1. ScZnAlO4 (R3m): DFT-LDA (remark: doubtful) direction-averaged hole mass m$_{h}$ (harmonic mean) 1.691 m_0
2. orthorhombic Mg$_{2}$ZnHgSeTe$_{3}$ (#39): mBJ direction-averaged hole mass m$_{h}$ (harmonic mean) 0.379 m_0